Calculated properties

Within r2SCAN on HSE06 geometries, Sc on Hf's site next to Zr on Hf's site in monoclinic HfO2 in P21/c (charge +1, spin 1, about C1 symmetry, nucleus: Sc with 7 O at 2.11 to 2.21 Å, part of the defect, 2.16 Å from the atom with the most spin) (remark: not checked against measurements; the sign means little, as η is near 1) is found to have a ⁴⁵Sc quadrupolar coupling constant C$_{Q}$ of 8.54 MHz.

Within PBEsol on HSE06 geometries, the Sc$_{Hf}$ defect in ordered Hf$_{0.5}$Zr$_{0.5}$O$_{2}$ in No. 7 (polar orthorhombic phase, Hf and Zr in alternate (001) planes, charge +1, spin 1, about C1 symmetry, nucleus: Sc with 7 O at 2.08 to 2.25 Å, part of the defect, 2.15 Å from the atom with the most spin) (remark: not checked against measurements; a lower, rearranged state exists; the sign means little, as η is near 1) is found to have a ⁴⁵Sc quadrupolar coupling constant C$_{Q}$ of 10.2 MHz.